scheelite-type lanthanum arsenate, (001) surface plane, against: GaN by DFT-r2SCAN -> semilocal ionization energy 7.44 eV, semilocal EA 2.44 eV